Calculated properties

With LDA on r2SCAN geometries, we obtain for the coherent (111) twin boundary in aluminium arsenide (AlAs) in F-43m, cubic (rotational twin, εxx = εyy = +2% (x, y in the twin plane)) (remark: not checked against measurements) a planar fault energy of 13.0 mJ/m².
With transition-state theory on r2SCAN+rVV10, we obtain for tricarbonyl(trimethylenemethane)ruthenium adsorbed on bare (010) surface plane of NiSi (Pnma indexing, shortest cell edge along b) (1.13 nm² surface unit cell, gas-phase pressure of 10 Pa) (remark: not checked against measurements; a lower, reacted state exists; the adsorbed molecule has a nearly broken bond; the slab has a lower form) a lg θeq for molecular adsorption at 250 °C, with no reactions considered of 0.0.
With LAK on r2SCAN geometries, we obtain for a Zn atom (bonded to 4 O at 1.93 to 2.08 Å) in amorphous In-Ga-Zn-O (In:Ga:Zn = 2:1:2) (quenched, defect-free, sample ID 3) (remark: such values missed their lab check; a learned potential made the glass; the sign means little, as η is near 1) a ⁶⁷Zn C_Q of -25.8 MHz.
Calculations on a 6-atom Zn cluster on W(110) (lowest form found, unreacted with the surface) with r2SCAN+rVV10 (remark: this method missed its lab check; a larger cell may hold a lower, longer shape) yield an energy gain per atom on clustering of isolated adatoms (positive if clustering is favourable) of 0.26 eV, an energy to remove one atom from the cluster as an isolated adatom of 0.41 eV, a formation energy per atom relative to the bulk metal of -0.54 eV, an energy released per atom on forming the adsorbed cluster from free gas-phase atoms (positive if exothermic) of 2.22 eV, an energy to split into supported clusters of 4 and 2 atoms of 0.59 eV and an energy to split into supported clusters of 3 and 3 atoms of 0.68 eV.